DFT results

When Ba$_{2}$CaB$_{6}$O$_{12}$ (R-3m) is calculated with G0W0@r2SCAN, before the exciton, the calculated band gap by G0W0, before the exciton is 8.07 eV.

We ran G0W0@r2SCAN, before the exciton on BaCO$_{3}$ (P4$_{1}$2$_{1}$2) and found that its calculated band gap by G0W0, before the exciton is 8.03 eV.